DFT results

With DFT (r2SCAN), we obtain for Ti4ZnBi [#65] a states at Fermi level with spin-orbit coupling of 0.50 per eV per atom. Calculations on Sr2Rh3IrSn4 [P-4m2] with DFT (r2SCAN) yield a states at Fermi level with spin-orbit coupling of 0.49 per eV per atom. With DFT (r2SCAN), we obtain for Sc2WRu3 [#65] a states at Fermi level with spin-orbit coupling of 0.26 per eV per atom and a cohesive energy with spin-orbit coupling of 6.12 eV/atom. Calculations on BaPdInSn [#160] with DFT (r2SCAN) yield a states at Fermi level with spin-orbit coupling of 0.50 per eV per atom. With DFT (r2SCAN), we obtain for La8IrIn3 [#186] a states at Fermi level with spin-orbit coupling of 0.38 per eV per atom. With DFT (r2SCAN), we obtain for ScAuSi [Pnma] a states at Fermi level with spin-orbit coupling of 0.18 per eV per atom. Calculations on RhPtP [F-43m] with DFT (r2SCAN) yield a states at Fermi level with spin-orbit coupling of 0.50 per eV per atom and a cohesive energy with spin-orbit coupling of 5.17 eV/atom. Calculations on Ba2PdAu6Si [#166] with DFT (r2SCAN) yield a states at Fermi level with spin-orbit coupling of 0.37 per eV per atom.